| crystal | space group | case | method | result |
|---|---|---|---|---|
| triclinic Ru<sub>3</sub>As<sub>2</sub> | P-1 | - | r2SCAN+rVV10 | ρ<sub>calc</sub> 10.09 g/cc; energy relative to the most stable decomposition products 121 meV/atom; cohesion energy 5.40 eV atom⁻¹; D(E<sub>F</sub>) 0.43 per eV per atom |
| cubic Co<sub>2</sub>Pt<sub>3</sub> | P4<sub>1</sub>32 | double counting: fixed, bands: pbesol, kelvin: 600 | PBEsol+DMFT at 600 K with a fixed double counting, paramagnetic | DMFT gap in the paramagnetic phase 0.0 eV; DFT+DMFT mass enhancement factor 2.75; linear specific-heat coefficient γ (DMFT, per f.u.) 97.8 mJ/(mol K²); largest long-lived local moment along one axis in paramagnetic DMFT 1.41 μ_B; max. local √⟨m_z²⟩ (DMFT) 1.83 μ_B |